Calculated properties

Within r2SCAN, a (110) slab of Zr5Te4 (space group #87) is found to have a work function of 3.57 eV.
Within PBEsol, a (210) slab of Ba2Pd (space group #123) is found to have a work function of 2.46 eV.